Compound & Space group & System & Functional & Result \\
\hline
ThHfFe$_{2}$H$_{6}$ (thorium hafnium iron hydride) & No. 166 & - & DFT (r2SCAN) & density of states effective mass for electrons 8.8 m_0; CB effective density of states at 300 K 6.6e+20 cm^-3; energy of the next conduction band above the lowest one 0.28 eV; hole mass 1.7 m_0; density of states effective mass of holes 4.3 m_0; N$_{V}$ (300 K) 2.3e+20 cm^-3 \\
Y4NiRh & C2/c & - & DFT (r2SCAN) & bulk resistivity times mean free path along the axis where the product is largest 41.9 ×10⁻¹⁶ Ω m² \\
Sr-Pd-Al compound SrPd$_{6}$Al$_{12}$ & No. 166 & - & DFT (r2SCAN) & Pd quadrupolar coupling constant C$_{Q}$ (absolute value) 32.5 MHz; frequency of the uppermost Pd NQR line 8.80 MHz \\
C$_{10}$H$_{8}$Br$_{2}$CdCl$_{2}$N$_{2}$ & No. 14 & - & r2SCAN+rVV10 & N 2p PDOS per atom integrated over occupied states 3.6; mean energy of the filled nitrogen 2p states measured from the valence band edge -4.36 eV; H 1s PDOS per atom integrated over occupied states 0.7; mean energy of the filled hydrogen 1s states measured from the valence band edge -6.10 eV; Cd 4d PDOS per atom integrated over occupied states 10; mean energy of the filled cadmium 4d states measured from the valence band edge -6.84 eV \\
C$_{12}$H$_{11}$NO$_{2}$ & No. 2 & - & r2SCAN+rVV10 & valence-band separation E$_{v1}$ − E$_{v2}$ 0.19 eV \\
La-Sc-Pt-Sn compound La$_{2}$ScPt$_{4}$Sn$_{3}$ & No. 115 & - & DFT (r2SCAN) & real relative permittivity (n² − k²) at 633 nm 0.57; absorptive part ε$_{2}$ of the complex permittivity for 633 nm light 13 \\
LaAg2In2 & I4/mmm & - & DFT (r2SCAN) & plasma frequency ω$_{p}$ 5.10 eV; Fermi velocity v$_{F}$ (rms) 6.76 ×10⁵ m/s; product of electrical resistivity ρ and carrier mean free path λ 13.9 ×10⁻¹⁶ Ω m²; smallest intraband plasma frequency 4.76 eV; highest plasma frequency ω$_{p}$ in any direction 5.72 eV; product of bulk resistivity and mean free path (ρ$_{0λ}$) along the optimal axis 11.5 ×10⁻¹⁶ Ω m² \\
CaLaRh$_{2}$N$_{2}$ (calcium lanthanum rhodium nitride) & No. 115 & - & DFT (r2SCAN) & ⟨ε$_{2}$^inter⟩ (800–2500 nm) 18 \\
barium aluminum niobate & No. 166 & - & DFT (r2SCAN) & bulk modulus B$_{0}$ 140 GPa \\
monoclinic URh₂Tl₂Se₆ & C2/m, No. 12 & - & r2SCAN+rVV10 & electronic density of states at the Fermi level N(E$_{F}$) 0.27 per eV per atom \\
InSnSe$_{2}$ (indium tin selenide) & No. 107 & - & r2SCAN+rVV10 & formation energy from the elements -0.48 eV atom⁻¹ \\
Fe-Pd-Cu compound FePd$_{4}$Cu$_{4}$ & No. 139 & - & DFT (r2SCAN) & NN Fe–Pd separation 2.50 Å; minimum Cu–Cu interatomic distance 2.56 Å \\
RbOs$_{2}$O$_{6}$ (rubidium osmium oxide) & No. 227 & - & DFT (r2SCAN) & real relative permittivity (n² − k²) at 633 nm -3.2; absorptive part ε$_{2}$ of the complex permittivity for 633 nm light 3.7 \\
YbPtGe (ytterbium platinum germanide) & No. 62 & - & DFT (r2SCAN) & C44 61.8 GPa; C55 39.3 GPa; C66 37.0 GPa \\
Be$_{2}$SnGeAs$_{4}$ & No. 82 & 119Sn Mössbauer resonance & DFT (r2SCAN) & Sn isomer shift relative to CaSnO$_{3}$ or SnO$_{2}$ 1.78 mm/s; nuclear quadrupole splitting of Sn -0.01 mm/s; V$_{zz}$(Sn) 0.073 ×10²¹ V/m²; asymmetry parameter of the electric field gradient at Sn 0.00 \\
Zr$_{2}$IrGe$_{2}$ (zirconium iridium germanide) & No. 127 & 193Ir Mössbauer resonance & DFT (r2SCAN) & Ir isomer shift δ (vs. Ir metal) -0.53 mm/s \\